{"compound": "WFeIr2", "space_group": "Cmcm", "method": "DFT-r2SCAN", "atomic volume [Å³ per atom]": 13.8}
{"compound": "TaNbSi", "space_group": "Pnma", "method": "DFT-r2SCAN", "atomic volume [Å³ per atom]": 16.4}
{"compound": "K3O", "space_group": "P63/mcm", "method": "r2SCAN+D3", "atomic volume [Å³ per atom]": 44.9}
{"compound": "MgPd3S4", "space_group": "I4/mmm", "method": "DFT-r2SCAN", "atomic volume [Å³ per atom]": 16.3}
{"compound": "Cs16Ag7In8BrCl48", "space_group": "I4/mmm", "method": "HSEsol", "atomic volume [Å³ per atom]": 28.7}
{"compound": "Pb15RhS32", "space_group": "C2", "method": "DFT-HSE06", "atomic volume [Å³ per atom]": 23.9}
{"compound": "YBiO4", "space_group": "P2/c", "method": "DFT-r2SCAN", "atomic volume [Å³ per atom]": 13.2}
{"compound": "WRe2C2", "space_group": "P6_3/mmc", "method": "DFT-r2SCAN", "atomic volume [Å³ per atom]": 11.1}